First-principles data

Within r2SCAN, strontium indate (Fd-3m, cubic) is found to have a total magnetic moment per atom of 0.00 μ_B/atom. VTi2CrN4 (I-4m2, tetragonal) was studied in r2SCAN, where its total magnetic moment per atom equals 0.00 μ_B/atom. Within r2SCAN, Sc2Zr2RhIn (P4/mmm) is found to have a total magnetic moment per atom of 0.00 μ_B/atom. Ir2Ba7O13 (P-1, triclinic) was studied in r2SCAN, where its total magnetic moment per atom equals 0.00 μ_B/atom.